DFT results

Within PBEsol, the band of the N-H stretch of NH bonded to Mo and N (mixed with the symmetric N-H stretch of weakly hydrogen-bonded NH2 bonded to N; one mode per cell) at the reacting site after the step O-MoCl4* + N2H4 → O-MoCl3(NHNH2)* + HCl (earlier: MoCl5 binds at O-H and loses Cl as HCl) on α-cristobalite SiO$_{2}$(101) slab bearing 4.9 single silanols (≡Si-OH) per square nanometer of surface (slab model with a cell area of 1.6 nm²) (remark: not checked against measurements; the product may have lower forms) is found to have an IR intensity per cell with the field normal to the surface of 0.1 km/mol.